DFT results

At the PBE0-D3(BJ)/SMD//B3LYP-D4 level, Si–N bond cleavage by aqueous HF2⁻ in the silicon nitride cluster model Si(NH2)3-NHSi(OH)3 (associative pathway, 3 additional explicit waters, etchant concentration 1 mol/L) (remark: this method missed its lab check) shows a G_rel of the 3rd intermediate (adduct, T = 25 °C, zero at isolated reactants) of -4.1 kJ mol⁻¹, a ΔG(TS4) vs. separated reactants (Si–N cleavage, 25 °C) of 2.1 kJ mol⁻¹ and a Gibbs energy ΔG of the post-reactive complex relative to the reactants at infinite separation (25 °C) of -50.0 kJ mol⁻¹.
According to ωB97M-V/SMD//B3LYP-D4, the aqueous cleavage of the Si-N bond of SiF3-NHSiH3 (a cluster model of silicon nitride) by HF (3 further explicit waters, etchant at 1 mol/L, associative path) (remark: this method missed its lab check) has a G_rel of the 3rd intermediate (adduct, T = 25 °C, zero at isolated reactants) of -49.9 kJ mol⁻¹, a G(TS4) − G(separated reactants) for Si–N cleavage with H transfer at 25 °C of -4.1 kJ mol⁻¹ and a Gibbs energy ΔG of the post-reactive complex relative to the reactants at infinite separation (25 °C) of -63.0 kJ mol⁻¹.
According to ωB97M-V/SMD//B3LYP-D4, the aqueous cleavage of the Si-N bond of SiH2(NH2)-NHSiH3 (a cluster model of hydrogen-rich nitride or polysilazane) by water (helped by H3PO4) (3 further explicit waters, etchant at 1 mol/L, associative path) (remark: this method missed its lab check) has a G_rel of the 3rd intermediate (adduct, T = 25 °C, zero at isolated reactants) of -22.1 kJ mol⁻¹, a Gibbs free energy of the fourth intermediate (adduct) relative to the separated reactants at 25 °C of -27.0 kJ mol⁻¹, a ΔG(TS5, Si-O breaking) at 25 °C relative to separated reactants of -9.6 kJ mol⁻¹, a G_rel of the 5th intermediate (adduct, T = 25 °C, referenced to separated reactants) of -36.2 kJ mol⁻¹ and a Gibbs energy ΔG of the post-reactive complex relative to the reactants at infinite separation (25 °C) of -42.9 kJ mol⁻¹.
According to LC-ωPBE-D3(BJ)/SMD//B3LYP-D4, the aqueous cleavage of the Si-N bond of Si(NH2)2F-NHSiH3 (a cluster model of silicon nitride) by water (helped by NH4⁺) (3 further explicit waters, etchant at 1 mol/L, associative path) (remark: this method missed its lab check) has a G_rel of the 3rd intermediate (adduct, T = 25 °C, zero at isolated reactants) of -22.5 kJ mol⁻¹, a free energy of the H-transfer transition state TS4 relative to the isolated reactants at 25 °C of -17.2 kJ mol⁻¹, a Gibbs free energy of the fourth intermediate (adduct) relative to the separated reactants at 25 °C of -26.5 kJ mol⁻¹, a Gibbs energy of the fifth transition state relative to the separated reactants (Si-O forms and H transfer, 25 °C) of 3.1 kJ/mol, a G_rel of the 5th intermediate (adduct, T = 25 °C, referenced to separated reactants) of -42.3 kJ mol⁻¹ and a Gibbs energy of the sixth transition state relative to the separated reactants (2 H transfers, 25 °C) of -20.6 kJ/mol.
According to PBE0-D3(BJ)/SMD//B3LYP-D4, the reaction of Hf(OH)3-NH2 (a model cluster for the oxidized hafnium nitride surface) with H2O2 in water that breaks the Hf–N bond without O–O cleavage (with 3 extra explicit water molecules and 1 M etchant, route where the new group first attaches to the metal) (remark: this method missed its lab check; includes the metal's uptake of water; the metal may hold too few waters) has a ΔG of INT3 vs. separated reactants (bond intact, new ligand other than H2O on the metal, 25 °C) of -124.6 kJ mol⁻¹, a ΔG(TS4) vs. separated reactants (Hf–N cleavage, 25 °C) of -77.1 kJ mol⁻¹ and a Gibbs energy ΔG of the post-reactive complex relative to the reactants at infinite separation (25 °C) of -105.8 kJ mol⁻¹.
According to PBE0-D3(BJ)/SMD//B3LYP-D4, the aqueous cleavage of the Sn-O bond of Sn(CH3)(OH)2-OSn(OH)2CH3 (a cluster model of a tin-oxo resist) by HF2⁻ with NH4⁺ (3 further explicit waters, etchant at 1 mol/L, its parts already together, a path on which the metal first binds the new group) (remark: this method missed its lab check; includes the metal's uptake of water; the metal may hold too few waters; forms with a further bridge, which can be much lower, were left out) has a ΔG of INT3 vs. separated reactants (bond intact, new ligand other than H2O on the metal, 25 °C) of -31.6 kJ mol⁻¹, a ΔG(TS4) vs. separated reactants (Sn–O cleavage, 25 °C) of -19.7 kJ mol⁻¹ and a Gibbs energy ΔG of the post-reactive complex relative to the reactants at infinite separation (25 °C) of -33.9 kJ mol⁻¹.
According to LC-ωPBE-D3(BJ)/SMD//B3LYP-D4, the aqueous cleavage of the Si-N bond of Si(NH2)F2-NH2 (a cluster model of silicon nitride) by HF (3 further explicit waters, etchant at 1 mol/L, associative path) (remark: this method missed its lab check) has a G_rel of the 3rd intermediate (adduct, T = 25 °C, zero at isolated reactants) of -56.3 kJ mol⁻¹, a free energy ΔG at 25 °C of transition state 4 (formation of the Si-F bond) relative to the free reactants of -23.0 kJ mol⁻¹, a Gibbs free energy of the fourth intermediate (adduct) relative to the separated reactants at 25 °C of -110.9 kJ mol⁻¹, a ΔG(TS5, Si-N breaking) at 25 °C relative to separated reactants of -52.7 kJ mol⁻¹ and a Gibbs energy ΔG of the post-reactive complex relative to the reactants at infinite separation (25 °C) of -73.9 kJ mol⁻¹.
At the ωB97M-V/SMD//B3LYP-D4 level, the aqueous cleavage of the Si-N bond of Si(NH2)3-NHCH3 (a cluster model of SiCN) by HF with H3O⁺ (3 further explicit waters, etchant at 1 mol/L, its parts already together, associative path) (remark: this method missed its lab check) shows a G_rel of the 3rd intermediate (adduct, T = 25 °C, zero at isolated reactants) of -126.2 kJ mol⁻¹, a free energy ΔG at 25 °C of transition state 4 (formation of the Si-F bond) relative to the free reactants of -90.1 kJ mol⁻¹, a Gibbs free energy of the fourth intermediate (adduct) relative to the separated reactants at 25 °C of -166.1 kJ mol⁻¹, a ΔG(TS5, Si-N breaking) at 25 °C relative to separated reactants of -125.8 kJ mol⁻¹ and a Gibbs energy ΔG of the post-reactive complex relative to the reactants at infinite separation (25 °C) of -216.3 kJ mol⁻¹.
According to r2SCAN-D4/SMD//B3LYP-D4, aqueous-phase scission of the germanium–oxygen bond in Ge(OH)F2-OGe(OH)3 (a molecular model for GeO2) by HCl (3 extra explicit H2O, [preassociated etchant] = 1 M, associative mechanism) (remark: this method missed its lab check) has a G_rel of the 3rd intermediate (adduct, T = 25 °C, zero at isolated reactants) of -5.6 kJ mol⁻¹, a ΔG(TS4) vs. separated reactants (Ge–O cleavage, 25 °C) of 6.4 kJ mol⁻¹ and a Gibbs energy ΔG of the post-reactive complex relative to the reactants at infinite separation (25 °C) of -7.9 kJ mol⁻¹.
According to LC-ωPBE-D3(BJ)/SMD//B3LYP-D4, HF2⁻-mediated Al–O bond cleavage in the Al(OH)2(H2O)-OSi(OH)3 cluster model of aluminum silicate in aqueous solution (with 3 extra explicit water molecules and 1 M etchant, route where the new group first attaches to the metal) (remark: this method missed its lab check; includes the metal's uptake of water; the metal may hold too few waters; forms with a further bridge, which can be much lower, were left out) has a ΔG of INT3 vs. separated reactants (bond intact, new ligand other than H2O on the metal, 25 °C) of -36.5 kJ mol⁻¹ and a Gibbs energy ΔG of the post-reactive complex relative to the reactants at infinite separation (25 °C) of -55.5 kJ mol⁻¹.
At the ωB97M-V/C-PCM//B3LYP-D4 level, the aqueous cleavage of the B-N bond of B(NH2)(OH)-NHB(NH2)2 (a cluster model of boron nitride) by acid hydrolysis with H3O⁺ (3 further explicit waters, etchant at 1 mol/L, associative path) (remark: this method missed its lab check) shows a G_rel of the 3rd intermediate (adduct, T = 25 °C, zero at isolated reactants) of -50.9 kJ mol⁻¹, a ΔG(TS4) vs. separated reactants (B–N cleavage, 25 °C) of -11.0 kJ mol⁻¹ and a Gibbs energy ΔG of the post-reactive complex relative to the reactants at infinite separation (25 °C) of -38.3 kJ mol⁻¹.
According to r2SCAN-D4/SMD//B3LYP-D4, the aqueous cleavage of the Si-O bond of SiF3-OH by OH⁻ (3 further explicit waters, etchant at 1 mol/L, associative path) (remark: this method missed its lab check) has a G_rel of the 3rd intermediate (adduct, T = 25 °C, zero at isolated reactants) of -37.5 kJ mol⁻¹, a ΔG(TS4) vs. separated reactants (Si–O cleavage, 25 °C) of -35.3 kJ mol⁻¹ and a Gibbs energy ΔG of the post-reactive complex relative to the reactants at infinite separation (25 °C) of -72.0 kJ mol⁻¹.
According to PBE0-D3(BJ)/SMD//B3LYP-D4, H3O⁺-assisted hydrolysis of Si(NH2)3–NHSi(CH3)3 (a cluster mimicking SiCN) at the Si–N bond in water (associative pathway, 3 additional explicit waters, etchant concentration 1 mol/L) (remark: this method missed its lab check) has a G_rel of the 3rd intermediate (adduct, T = 25 °C, zero at isolated reactants) of -87.9 kJ mol⁻¹, a Gibbs free energy of the fourth intermediate (adduct) relative to the separated reactants at 25 °C of -42.4 kJ mol⁻¹, a Gibbs free energy of TS5 (H transfer) relative to the separated reactants at 25 °C of -39.0 kJ mol⁻¹, a G_rel of the 5th intermediate (adduct, T = 25 °C, referenced to separated reactants) of -65.0 kJ mol⁻¹ and a Gibbs energy ΔG of the post-reactive complex relative to the reactants at infinite separation (25 °C) of -119.7 kJ mol⁻¹.
According to ωB97M-V/SMD//B3LYP-D4, the aqueous cleavage of the Si-C bond of Si(OH)F2-CH2SiH3 (a cluster model of SiC or SiCO) by HF2⁻ (3 further explicit waters, etchant at 1 mol/L, associative path) (remark: this method missed its lab check) has a G_rel of the 3rd intermediate (adduct, T = 25 °C, zero at isolated reactants) of 5.0 kJ mol⁻¹, a Gibbs energy of the fourth transition state relative to the separated reactants (Si-C breaks and H transfer, 25 °C) of 106.9 kJ/mol and a Gibbs energy ΔG of the post-reactive complex relative to the reactants at infinite separation (25 °C) of -100.8 kJ mol⁻¹.
At the PBE0-D3(BJ)/SMD//B3LYP-D4 level, the aqueous GeF3-SnH3 + HF2⁻ reaction (Ge–Sn cleavage, GeSn cluster model) (associative pathway, 3 additional explicit waters, etchant concentration 1 mol/L) (remark: this method missed its lab check) shows a free-energy change for forming the third intermediate (cleaved bond, new group at the reaction centre) from the separated reactants at 25 °C of 104.5 kJ mol⁻¹, a free energy of the H-transfer transition state TS4 relative to the isolated reactants at 25 °C of 113.7 kJ mol⁻¹ and a Gibbs energy ΔG of the post-reactive complex relative to the reactants at infinite separation (25 °C) of -6.7 kJ mol⁻¹.
At the ωB97M-V/C-PCM//B3LYP-D4 level, Si–C bond cleavage by aqueous HF2⁻ in the low-k organosilicate cluster model Si(OH)F2-CH3 (associative pathway, 3 additional explicit waters, etchant concentration 1 mol/L) (remark: this method missed its lab check) shows a G_rel of the 3rd intermediate (adduct, T = 25 °C, zero at isolated reactants) of 18.8 kJ mol⁻¹, a Gibbs energy of the fourth transition state relative to the separated reactants (Si-C breaks and H transfer, 25 °C) of 125.7 kJ/mol and a Gibbs energy ΔG of the post-reactive complex relative to the reactants at infinite separation (25 °C) of -106.3 kJ mol⁻¹.
At the ωB97M-V/C-PCM//B3LYP-D4 level, the aqueous Ti(OH)3-OTi(OH)3 + HF2⁻ reaction (Ti–O cleavage, TiO2 cluster model) (with 3 extra explicit water molecules and 1 M etchant, route where the new group first attaches to the metal) (remark: this method missed its lab check; includes the metal's uptake of water; the metal may hold too few waters; forms with a further bridge, which can be much lower, were left out) shows a ΔG of INT3 vs. separated reactants (bond intact, new ligand other than H2O on the metal, 25 °C) of -26.2 kJ mol⁻¹, a ΔG(TS4) vs. separated reactants (Ti–O cleavage, 25 °C) of -13.0 kJ mol⁻¹ and a Gibbs energy ΔG of the post-reactive complex relative to the reactants at infinite separation (25 °C) of -24.8 kJ mol⁻¹.
At the r2SCAN-D4/SMD//B3LYP-D4 level, the aqueous-phase reaction of HF, aided by H3O⁺, with the silicon nitride model compound Si(NH2)3-NHSi(NH2)3 to break the Si–N bond (3 extra explicit H2O, [preassociated etchant] = 1 M, associative mechanism) (remark: this method missed its lab check) shows a G_rel of the 3rd intermediate (adduct, T = 25 °C, zero at isolated reactants) of -104.9 kJ mol⁻¹, a free energy of the H-transfer transition state TS4 relative to the isolated reactants at 25 °C of -106.6 kJ mol⁻¹, a Gibbs free energy of the fourth intermediate (adduct) relative to the separated reactants at 25 °C of -129.8 kJ mol⁻¹, a Gibbs free energy of TS5 (H transfer) relative to the separated reactants at 25 °C of -131.9 kJ mol⁻¹, a G_rel of the 5th intermediate (adduct, T = 25 °C, referenced to separated reactants) of -167.7 kJ mol⁻¹ and a Gibbs free energy of intermediate 6 (adduct) relative to the separated reactants at 25 °C of -136.6 kJ mol⁻¹.
According to PBE0-D3(BJ)/SMD//B3LYP-D4, the aqueous GeCl2(OH)-OGeH3 + OH⁻ reaction (Ge–O cleavage, GeO2 cluster model) (associative pathway, 3 additional explicit waters, etchant concentration 1 mol/L) (remark: this method missed its lab check) has a G_rel of the 3rd intermediate (adduct, T = 25 °C, zero at isolated reactants) of -18.7 kJ mol⁻¹, a ΔG(TS4) vs. separated reactants (Ge–O cleavage, 25 °C) of -13.9 kJ mol⁻¹ and a Gibbs energy ΔG of the post-reactive complex relative to the reactants at infinite separation (25 °C) of -56.6 kJ mol⁻¹.
At the ωB97M-V/SMD//B3LYP-D4 level, the aqueous cleavage of the Si-H bond of Si(SiH3)(NH2)(OH)-H (a cluster model of silicon with nitrogen) by F⁻ (associative pathway, 3 additional explicit waters, etchant concentration 1 mol/L) (remark: this method missed its lab check) shows a G_rel of the 3rd intermediate (adduct, T = 25 °C, zero at isolated reactants) of 18.7 kJ mol⁻¹, a ΔG(TS4) vs. separated reactants (Si–H cleavage, 25 °C) of 64.6 kJ mol⁻¹, a Gibbs energy of the fourth intermediate relative to the separated reactants (with the bond broken and a new group on the center, 25 °C) of 30.7 kJ/mol, a Gibbs free energy of TS5 (H transfer) relative to the separated reactants at 25 °C of 34.4 kJ mol⁻¹ and a Gibbs energy ΔG of the post-reactive complex relative to the reactants at infinite separation (25 °C) of -64.0 kJ mol⁻¹.
According to ωB97M-V/C-PCM//B3LYP-D4, the cleavage of the Si–O bond in the Ti silicate model cluster Si(OH)3-OTi(OH)3 by aqueous HF in the presence of H3O⁺ (3 extra explicit H2O, [preassociated etchant] = 1 M, associative mechanism) (remark: this method missed its lab check; includes the metal's uptake of water; the metal may hold too few waters; forms with a further bridge, which can be much lower, were left out) has a G_rel of the 3rd intermediate (adduct, T = 25 °C, zero at isolated reactants) of 11.5 kJ mol⁻¹, a G(TS4) − G(separated reactants) for Si–O cleavage with H transfer at 25 °C of 52.9 kJ mol⁻¹ and a Gibbs energy ΔG of the post-reactive complex relative to the reactants at infinite separation (25 °C) of -0.2 kJ mol⁻¹.
According to LC-ωPBE-D3(BJ)/SMD//B3LYP-D4, F⁻-mediated splitting of Ge(OH)3-SnH3 (GeSn model cluster) at its Ge–Sn bond under aqueous conditions (associative pathway, 3 additional explicit waters, etchant concentration 1 mol/L) (remark: this method missed its lab check) has a free-energy change for forming the third intermediate (cleaved bond, new group at the reaction centre) from the separated reactants at 25 °C of 101.1 kJ mol⁻¹, a free energy of the H-transfer transition state TS4 relative to the isolated reactants at 25 °C of 120.0 kJ mol⁻¹ and a Gibbs energy ΔG of the post-reactive complex relative to the reactants at infinite separation (25 °C) of 35.5 kJ mol⁻¹.
According to LC-ωPBE-D3(BJ)/SMD//B3LYP-D4, the cleavage of the Si–O bond in the Ga silicate model cluster Si(OH)3-OGa(OH)2(H2O) by aqueous HF in the presence of H3O⁺ (3 extra explicit H2O, [preassociated etchant] = 1 M, associative mechanism) (remark: this method missed its lab check; includes the metal's uptake of water; the metal may hold too few waters; forms with a further bridge, which can be much lower, were left out) has a G_rel of the 3rd intermediate (adduct, T = 25 °C, zero at isolated reactants) of 4.5 kJ mol⁻¹, a Gibbs free energy of the fourth intermediate (adduct) relative to the separated reactants at 25 °C of -10.8 kJ mol⁻¹, a ΔG(TS5, Si-O breaking) at 25 °C relative to separated reactants of 6.2 kJ mol⁻¹ and a Gibbs energy ΔG of the post-reactive complex relative to the reactants at infinite separation (25 °C) of -21.0 kJ mol⁻¹.
At the PBE0-D3(BJ)/SMD//B3LYP-D4 level, Si–N bond cleavage by aqueous NH2O⁻ in the silicon nitride cluster model Si(NHSiH3)3-NH2 (associative pathway, 3 additional explicit waters, etchant concentration 1 mol/L) (remark: this method missed its lab check) shows a G_rel of the 3rd intermediate (adduct, T = 25 °C, zero at isolated reactants) of 45.3 kJ mol⁻¹, a ΔG(TS4) vs. separated reactants (Si–N cleavage, 25 °C) of 48.8 kJ mol⁻¹ and a Gibbs energy ΔG of the post-reactive complex relative to the reactants at infinite separation (25 °C) of -22.7 kJ mol⁻¹.
At the r2SCAN-D4/SMD//B3LYP-D4 level, Si-N cleavage in SiH(NH2)2-NHSiH3 (cluster model of H-rich nitride or polysilazane, water as reactant and solvent, assisted by H3PO4) (associative pathway, 3 additional explicit waters, etchant concentration 1 mol/L) (remark: this method missed its lab check) shows a G_rel of the 3rd intermediate (adduct, T = 25 °C, zero at isolated reactants) of -41.4 kJ mol⁻¹, a Gibbs free energy of the fourth intermediate (adduct) relative to the separated reactants at 25 °C of -54.9 kJ mol⁻¹, a ΔG(TS5, Si-O breaking) at 25 °C relative to separated reactants of -34.0 kJ mol⁻¹, a G_rel of the 5th intermediate (adduct, T = 25 °C, referenced to separated reactants) of -70.0 kJ mol⁻¹, a Gibbs free energy of intermediate 6 (adduct) relative to the separated reactants at 25 °C of -30.5 kJ mol⁻¹ and a ΔG(INT7) vs. separated reactants (adduct, 25 °C) of -51.6 kJ mol⁻¹.
At the LC-ωPBE-D3(BJ)/SMD//B3LYP-D4 level, the reaction of NH2OH, via its O atom, with the SiO2 cluster model Si(OH)F2-OSiH3 that breaks the Si–O bond in aqueous solution (associative pathway, 3 additional explicit waters, etchant concentration 1 mol/L) (remark: this method missed its lab check) shows a G_rel of the 3rd intermediate (adduct, T = 25 °C, zero at isolated reactants) of 44.0 kJ mol⁻¹, a ΔG(TS4) vs. separated reactants (Si–O cleavage, 25 °C) of 48.5 kJ mol⁻¹ and a Gibbs energy ΔG of the post-reactive complex relative to the reactants at infinite separation (25 °C) of 8.5 kJ mol⁻¹.
According to ωB97M-V/SMD//B3LYP-D4, the aqueous cleavage of the Si-N bond of SiF3-N(SiH3)2 (a cluster model of silicon nitride) by HF with HCl (3 further explicit waters, etchant at 1 mol/L, its parts already together, associative path) (remark: this method missed its lab check) has a G_rel of the 3rd intermediate (adduct, T = 25 °C, zero at isolated reactants) of -18.7 kJ mol⁻¹, a ΔG(TS4) vs. separated reactants (Si–N cleavage, 25 °C) of -5.7 kJ mol⁻¹ and a Gibbs energy ΔG of the post-reactive complex relative to the reactants at infinite separation (25 °C) of -51.9 kJ mol⁻¹.
According to ωB97M-V/C-PCM//B3LYP-D4, the reaction of NH2OH, via its O atom, with the SiO2 cluster model Si(OSiH3)F2-OSiH3 that breaks the Si–O bond in aqueous solution (associative pathway, 3 additional explicit waters, etchant concentration 1 mol/L) (remark: this method missed its lab check) has a G_rel of the 3rd intermediate (adduct, T = 25 °C, zero at isolated reactants) of 51.5 kJ mol⁻¹, a Gibbs free energy of the fourth intermediate (adduct) relative to the separated reactants at 25 °C of 48.3 kJ mol⁻¹, a ΔG(TS4) vs. separated reactants (Si–O cleavage, 25 °C) of 51.2 kJ mol⁻¹ and a Gibbs energy ΔG of the post-reactive complex relative to the reactants at infinite separation (25 °C) of 23.3 kJ mol⁻¹.
At the ωB97M-V/SMD//B3LYP-D4 level, Si–N bond cleavage by aqueous OH⁻ in the silicon nitride cluster model Si(OH)3-NH2 (associative pathway, 3 additional explicit waters, etchant concentration 1 mol/L) (remark: this method missed its lab check) shows a G_rel of the 3rd intermediate (adduct, T = 25 °C, zero at isolated reactants) of -9.1 kJ mol⁻¹, a ΔG(TS4) vs. separated reactants (Si–N cleavage, 25 °C) of -8.0 kJ mol⁻¹ and a Gibbs energy ΔG of the post-reactive complex relative to the reactants at infinite separation (25 °C) of -50.1 kJ mol⁻¹.
At the PBE0-D3(BJ)/SMD//B3LYP-D4 level, Si–N bond cleavage by F⁻ in the silicon nitride cluster model Si(NH2)2F-NHSiH3 in aqueous solution (associative pathway, 4 additional explicit waters, etchant concentration 1 mol/L) (remark: this method missed its lab check) shows a G_rel of the 3rd intermediate (adduct, T = 25 °C, zero at isolated reactants) of 28.0 kJ mol⁻¹, a Gibbs free energy of the fourth intermediate (adduct) relative to the separated reactants at 25 °C of 43.5 kJ mol⁻¹, a ΔG(TS5, Si-N breaking) at 25 °C relative to separated reactants of 58.0 kJ mol⁻¹ and a Gibbs energy ΔG of the post-reactive complex relative to the reactants at infinite separation (25 °C) of -18.2 kJ mol⁻¹.
At the PBE0-D3(BJ)/SMD//B3LYP-D4 level, NH3-assisted hydrolysis of the In–As bond in the InAs cluster model In(OH)2(H2O)-AsH2 in aqueous solution (with 3 extra explicit water molecules and 1 M etchant, route where the new group first attaches to the metal) (remark: this method missed its lab check; includes the metal's uptake of water; the metal may hold too few waters) shows a Gibbs energy of the third intermediate relative to the separated reactants (with the bond whole and no new group other than water on the metal, 25 °C) of 45.8 kJ/mol and a Gibbs energy ΔG of the post-reactive complex relative to the reactants at infinite separation (25 °C) of 40.0 kJ mol⁻¹.
According to PBE0-D3(BJ)/SMD//B3LYP-D4, the aqueous cleavage of the Si-N bond of Si(OH)3-NHSiH3 (a cluster model of silicon nitride) by NH3 (3 further explicit waters, etchant at 1 mol/L, associative path) (remark: this method missed its lab check) has a G_rel of the 3rd intermediate (adduct, T = 25 °C, zero at isolated reactants) of 54.4 kJ mol⁻¹, a ΔG(TS4) vs. separated reactants (Si–N cleavage, 25 °C) of 76.4 kJ mol⁻¹ and a Gibbs energy ΔG of the post-reactive complex relative to the reactants at infinite separation (25 °C) of 28.6 kJ mol⁻¹.